First-principles data

copper [Fm-3m, No. 225], (111) cleavage through a layer of substitutional La on Cu sites, lanthanum sheet concentration 4.52/nm², equivalent to 1 in every 4 primitive planar cells, neutral supercell, split at an interlayer distance of 2.06 Å by DFT-r2SCAN (remark: not checked against measurements; the guests by themselves already part the crystal) → change in the work of rigid separation from the pure host value, per lanthanum atom -2.00 eV, theoretical cohesive strength for rigid-block separation 7.24 GPa, relative change in peak traction with respect to the pure crystal -67.5 %